Calculated properties

Ba$_2$HgH$_6$ (I4/mmm, #139) by PBEsol => V/N 14 Å³/atom
ZrTi$_2$CoSi$_4$ (Pm, #6) by PBEsol => V/N 15 Å³/atom